Simulation summary

compound  symmetry  method  remark  total magnetic moment per atom [μB/atom]
BaMg$_2$Sb$_2$  P$\bar{3}$m1, No. 164  r2SCAN meta-GGA  -  0.00
dititanium nitride  P$\bar{3}$m1, No. 164  r2SCAN meta-GGA  the magnetic order is undecided  0.15
PdTeSe  P213  r2SCAN meta-GGA  -  0.00
Nb$_3$Be$_2$B$_2$  Immm, No. 71  r2SCAN meta-GGA  -  0.00
Cs$_2$HfCl$_4$F$_2$  C2/m, No. 12  r2SCAN+rVV10  -  0.00
scandium oxysulphide  P6$_3$/mmc, No. 194  r2SCAN meta-GGA  -  0.00
Rb$_3$BiO$_4$  Pmn2$_1$, No. 31  r2SCAN+rVV10  -  0.00
W2O3Cl4  C2/m  r2SCAN+D4  -  0.00
BaPb$_2$(AsO$_4$)$_2$  R$\bar{3}$m, No. 166  r2SCAN meta-GGA  -  0.00
Zn$_2$SnGeN$_4$  Pmn2$_1$, No. 31  r2SCAN meta-GGA  -  0.00
Rb$_2$KBiBr$_6$  Fm$\bar{3}$m, No. 225  r2SCAN+rVV10  -  0.00
CsSb$_4$O$_6$Cl  P6/mmm, No. 191  r2SCAN+rVV10  -  0.00